r2SCAN+rVV10 run on bare a-Al2O3, ligand transfer O* + CF4 → O-CF3* + F*, which hands F to a top Al atom (originally bonded to 3 O), 1.11 nm² cell (remark: one patch of a glass that a learned potential made) finished: length of the new F-Al bond in the product = 1.65 Å, length of the new C-O bond in the product = 1.33 Å